Relaxed structures from a DFT study of Hf(NMe2)4 adsorbed on bare IrO2(110)

They can include metastable forms and reference structures, such as a clean host or a free molecule. Learned potentials proposed many of the starting structures, and made any amorphous part.

A slab (8 C, 24 H, 1 Hf, 36 Ir, 4 N and 72 O atoms), relaxed in vdW-DF2 with the first 36 atoms held:
145
Lattice="11.7722 0 0 -4.5189 10.8703 0 0 0 34.0923" pbc="T T F"
O 0 0 5.165
O 9.057 1.812 5.165
O 6.342 3.623 5.165
O 3.626 5.435 5.165
O 0.911 7.247 5.165
O -1.804 9.058 5.165
O 2.477 0.772 6.416
Ir 4.528 0.906 6.416
Ir 10.415 0.906 6.416
O 6.58 1.039 6.416
O -0.238 2.584 6.416
Ir 1.813 2.718 6.416
Ir 7.7 2.718 6.416
O 3.865 2.851 6.416
O 8.82 4.396 6.416
Ir -0.902 4.529 6.416
Ir 4.984 4.529 6.416
O 1.15 4.662 6.416
O 6.104 6.207 6.416
Ir 2.269 6.341 6.416
Ir 8.155 6.341 6.416
O -1.566 6.474 6.416
O 3.389 8.019 6.416
Ir -0.446 8.152 6.416
Ir 5.44 8.152 6.416
O 7.491 8.287 6.416
O 0.674 9.831 6.416
Ir -3.161 9.964 6.416
Ir 2.725 9.964 6.416
O 4.776 10.098 6.416
O 0 0 7.665
O 9.057 1.812 7.665
O 6.342 3.623 7.665
O 3.626 5.435 7.665
O 0.911 7.247 7.665
O -1.804 9.058 7.665
O 4.443 0.742 8.427
O 1.67 2.496 8.397
O -1.025 4.351 8.413
O 8.017 6.166 8.423
O 5.302 7.965 8.436
O 2.605 9.766 8.437
O 6.969 1.609 9.622
O 4.239 3.426 9.587
O 1.536 5.229 9.591
O -1.182 7.048 9.591
O 7.868 8.863 9.615
O 5.156 10.669 9.622
O 2.012 0.069 9.74
Ir 9.014 1.749 9.686
Ir 3.117 1.759 9.653
O -0.707 1.881 9.739
Ir 0.429 3.552 9.653
Ir 6.292 3.561 9.683
Ir 3.584 5.37 9.675
Ir 9.469 5.372 9.658
Ir 0.867 7.18 9.672
Ir 6.74 7.199 9.69
Ir -1.842 8.992 9.678
Ir 4.045 9.003 9.704
O 0.208 9.126 9.745
Ir 1.346 10.798 9.689
Ir 7.211 10.806 9.683
O 8.347 3.697 9.762
O 5.632 5.506 9.752
O 2.92 7.316 9.753
O 4.562 0.978 10.914
O 1.801 2.695 10.885
O -0.849 4.596 10.907
O 8.21 6.41 10.919
O 5.416 8.137 10.976
O 2.717 9.938 10.98
O 8.967 1.681 11.708
O 6.239 3.482 11.713
O 3.536 5.274 11.694
O 0.8 7.102 11.685
O -1.892 8.916 11.705
O 7.164 10.733 11.706
Ir 4.446 0.81 12.891
O -0.324 2.458 12.947
Ir -0.986 4.395 12.9
O 6.054 6.08 12.913
Ir 2.153 6.166 12.901
Ir 8.096 6.227 12.896
O 0.573 9.74 12.91
O 2.41 0.656 12.967
Ir 10.339 0.789 12.98
Ir 7.627 2.609 12.988
O 8.748 4.289 12.974
Ir 4.939 4.414 12.987
Ir -0.531 8.067 12.973
Ir -3.232 9.859 12.983
O 6.488 0.943 13.077
Ir 1.726 2.586 13.053
O 3.788 2.745 13.105
O 1.044 4.516 13.064
O -1.626 6.35 13.109
O 3.299 7.88 13.139
Ir 5.389 8.017 13.069
O 7.437 8.172 13.062
Ir 2.614 9.859 13.072
O 4.693 9.979 13.141
O 9.045 1.792 14.178
O 6.291 3.544 14.204
O -1.865 8.964 14.194
O 7.227 10.824 14.176
O 3.564 5.488 14.306
O 0.991 7.221 14.262
H 1.65 2.473 14.648
N 5.283 7.727 15.23
H 7.127 6.616 15.328
N 2.376 9.644 15.261
H 0.555 10.806 15.324
H 5.676 5.602 15.416
Hf 2.885 7.235 15.412
H 0.293 9.06 15.437
H 8.638 0.005 15.516
H 5.555 9.83 15.558
C 6.092 6.557 15.709
C 0.961 9.861 15.723
H 7.137 0.8 15.907
H -0.438 6.14 15.971
C 5.857 8.893 15.99
H 6.949 8.859 15.959
C 3.157 10.72 15.97
H 2.862 3.915 16.093
N 1.506 5.424 16.319
C 1.893 4.216 16.473
C 0.16 5.798 16.816
H 6.168 6.603 16.798
H 0.949 9.966 16.81
H 1.273 3.467 16.965
H 5.523 8.838 17.032
H 3.287 10.459 17.023
H -0.331 4.955 17.309
H 4.207 5.545 17.44
H 0.257 6.626 17.522
N 3.126 7.388 17.517
H 2.042 9.104 18.136
C 3.813 6.257 18.167
C 2.604 8.278 18.558
H 3.132 5.701 18.833
H 4.66 6.604 18.777
H 1.934 7.735 19.246
H 3.416 8.7 19.172

A slab (36 Ir and 72 O atoms), relaxed in rev-vdW-DF2 with the first 36 atoms held:
108
Lattice="11.4679 0 0 -4.4021 10.5894 0 0 0 33.2112" pbc="T T F"
O 0 0 5.032
O 8.823 1.765 5.032
O 6.178 3.529 5.032
O 3.533 5.295 5.032
O 0.888 7.06 5.032
O -1.757 8.824 5.032
O 2.413 0.752 6.25
Ir 4.411 0.883 6.25
Ir 10.146 0.883 6.25
O 6.41 1.012 6.25
O -0.232 2.517 6.25
Ir 1.766 2.648 6.25
Ir 7.501 2.648 6.25
O 3.765 2.778 6.25
O 8.592 4.282 6.25
Ir -0.879 4.412 6.25
Ir 4.855 4.412 6.25
O 1.12 4.542 6.25
O 5.946 6.046 6.25
Ir 2.21 6.177 6.25
Ir 7.944 6.177 6.25
O -1.526 6.307 6.25
O 3.301 7.812 6.25
Ir -0.435 7.941 6.25
Ir 5.3 7.941 6.25
O 7.297 8.072 6.25
O 0.656 9.577 6.25
Ir -3.08 9.707 6.25
Ir 2.655 9.707 6.25
O 4.653 9.837 6.25
O 0 0 7.466
O 8.823 1.765 7.466
O 6.178 3.529 7.466
O 3.533 5.295 7.466
O 0.888 7.06 7.466
O -1.757 8.824 7.466
O 4.248 0.638 8.191
O 1.604 2.404 8.191
O -1.042 4.168 8.191
O 7.782 5.933 8.191
O 5.136 7.698 8.191
O 2.492 9.463 8.191
O 6.771 1.555 9.325
O 4.127 3.32 9.322
O 1.481 5.085 9.325
O -1.164 6.849 9.323
O 7.659 8.614 9.325
O 5.014 10.379 9.323
Ir 3.035 1.683 9.408
Ir 8.768 1.682 9.433
Ir 0.39 3.448 9.408
Ir 6.123 3.447 9.433
Ir 3.478 5.212 9.433
Ir 9.213 5.213 9.408
Ir 0.833 6.977 9.433
Ir 6.567 6.978 9.408
Ir -1.812 8.742 9.433
Ir 3.922 8.743 9.408
Ir 1.278 10.508 9.408
Ir 7.011 10.506 9.433
O 1.943 0.047 9.53
O -0.702 1.812 9.529
O 8.12 3.576 9.531
O 5.476 5.341 9.529
O 2.83 7.106 9.53
O 0.185 8.871 9.529
O 4.462 0.957 10.63
O 1.817 2.723 10.63
O -0.828 4.488 10.63
O 7.995 6.253 10.63
O 5.35 8.017 10.63
O 2.705 9.783 10.63
O 8.704 1.587 11.4
O 6.059 3.352 11.4
O 3.414 5.116 11.4
O 0.77 6.882 11.4
O -1.876 8.646 11.4
O 6.947 10.412 11.4
O 2.292 0.569 12.63
Ir 4.282 0.688 12.555
Ir 10.017 0.69 12.641
O -0.354 2.335 12.63
Ir 1.637 2.453 12.555
Ir 7.371 2.454 12.641
O 8.469 4.099 12.63
Ir -1.008 4.218 12.555
Ir 4.727 4.219 12.641
O 5.824 5.864 12.63
Ir 2.082 5.984 12.641
Ir 7.815 5.983 12.555
O 3.18 7.629 12.63
Ir -0.563 7.749 12.641
Ir 5.17 7.748 12.555
O 0.534 9.394 12.63
Ir -3.208 9.514 12.641
Ir 2.525 9.513 12.555
O 6.278 0.816 12.708
O 3.633 2.58 12.707
O 0.988 4.345 12.707
O -1.657 6.11 12.707
O 7.166 7.875 12.707
O 4.521 9.64 12.707
O 8.709 1.594 13.808
O 6.064 3.36 13.808
O 3.419 5.124 13.808
O 0.775 6.889 13.808
O -1.871 8.654 13.808
O 6.953 10.42 13.808

A slab (36 Ir and 72 O atoms), relaxed in vdW-DF2 with the first 36 atoms held:
108
Lattice="11.7722 0 0 -4.5189 10.8703 0 0 0 34.0923" pbc="T T F"
O 0 0 5.165
O 9.057 1.812 5.165
O 6.342 3.623 5.165
O 3.626 5.435 5.165
O 0.911 7.247 5.165
O -1.804 9.058 5.165
O 2.477 0.772 6.416
Ir 4.528 0.906 6.416
Ir 10.415 0.906 6.416
O 6.58 1.039 6.416
O -0.238 2.584 6.416
Ir 1.813 2.718 6.416
Ir 7.7 2.718 6.416
O 3.865 2.851 6.416
O 8.82 4.396 6.416
Ir -0.902 4.529 6.416
Ir 4.984 4.529 6.416
O 1.15 4.662 6.416
O 6.104 6.207 6.416
Ir 2.269 6.341 6.416
Ir 8.155 6.341 6.416
O -1.566 6.474 6.416
O 3.389 8.019 6.416
Ir -0.446 8.152 6.416
Ir 5.44 8.152 6.416
O 7.491 8.287 6.416
O 0.674 9.831 6.416
Ir -3.161 9.964 6.416
Ir 2.725 9.964 6.416
O 4.776 10.098 6.416
O 0 0 7.665
O 9.057 1.812 7.665
O 6.342 3.623 7.665
O 3.626 5.435 7.665
O 0.911 7.247 7.665
O -1.804 9.058 7.665
O 4.388 0.696 8.415
O 1.673 2.507 8.415
O -1.042 4.319 8.415
O 8.015 6.131 8.415
O 5.3 7.943 8.415
O 2.585 9.755 8.415
O 6.963 1.614 9.601
O 4.248 3.426 9.602
O 1.533 5.238 9.601
O -1.182 7.05 9.602
O 7.875 8.861 9.601
O 5.16 10.673 9.602
Ir 3.129 1.749 9.668
Ir 9.014 1.747 9.689
Ir 0.414 3.561 9.668
Ir 6.299 3.559 9.689
Ir 3.584 5.371 9.689
Ir 9.471 5.372 9.668
Ir 0.869 7.183 9.689
Ir 6.756 7.184 9.668
Ir -1.847 8.995 9.689
Ir 4.04 8.996 9.668
Ir 1.325 10.807 9.668
Ir 7.21 10.806 9.689
O 2.009 0.07 9.765
O -0.706 1.882 9.765
O 8.351 3.694 9.765
O 5.636 5.506 9.765
O 2.92 7.318 9.765
O 0.205 9.129 9.765
O 4.581 0.984 10.927
O 1.865 2.796 10.927
O -0.85 4.607 10.927
O 8.207 6.419 10.927
O 5.492 8.231 10.927
O 2.777 10.043 10.927
O 8.966 1.676 11.711
O 6.251 3.487 11.711
O 3.535 5.299 11.711
O 0.82 7.111 11.711
O -1.895 8.923 11.711
O 7.162 10.734 11.711
Ir 4.429 0.757 12.91
Ir 1.714 2.569 12.911
Ir -1.001 4.381 12.911
Ir 8.056 6.192 12.911
Ir 5.34 8.004 12.911
Ir 2.625 9.816 12.91
O 2.385 0.635 12.999
Ir 10.316 0.758 12.995
O -0.33 2.447 12.999
Ir 7.601 2.57 12.995
O 8.727 4.258 12.999
Ir 4.885 4.382 12.995
O 6.012 6.07 12.999
Ir 2.17 6.194 12.995
O 3.297 7.882 12.999
Ir -0.545 8.005 12.995
O 0.582 9.694 12.999
Ir -3.26 9.817 12.995
O 6.478 0.887 13.064
O 3.763 2.699 13.064
O 1.047 4.511 13.064
O -1.668 6.323 13.065
O 7.389 8.134 13.064
O 4.674 9.946 13.064
O 8.971 1.684 14.184
O 6.256 3.496 14.184
O 3.541 5.307 14.184
O 0.826 7.119 14.184
O -1.889 8.931 14.184
O 7.168 10.743 14.184
